{"compound": "P GB diffusion in fcc Ir (along the Σ3(112)[1-10] STGB)", "method": "r2SCAN", "remark": "this method missed its lab check", "energy of the substitutional P above the most stable state of P there [eV]": 0.24, "energy of the pair of substitutional P and a vacancy on Ir sites above the most stable state of P there [eV]": 0.98, "energy of the P interstitial or interstitialcy above the most stable state of P there [eV]": 0.00}
{"compound": "P diffusion along the coherent interface of Rh(111) with Ru(0001)", "system": "matched at 1:1 surface cells, rotated by 0°, Ru strained by -0.6% and -0.6%", "method": "RPBE", "remark": "the same calculation in r2SCAN missed its lab check; an idealized interface", "energy of the substitutional P above the most stable state of P there [eV]": 0.00, "energy of the pair of substitutional P and a vacancy on Rh sites above the most stable state of P there [eV]": 1.25, "energy of the P interstitial or interstitialcy above the most stable state of P there [eV]": 0.70}
{"compound": "P diffusion in bulk hcp Ru", "method": "RPBE", "remark": "the same calculation in r2SCAN missed its lab check", "energy of the substitutional P above the most stable state of P there [eV]": 0.00, "energy of the pair of substitutional P and a vacancy on Ru sites above the most stable state of P there [eV]": 2.17, "energy of the P interstitial or interstitialcy above the most stable state of P there [eV]": 2.77}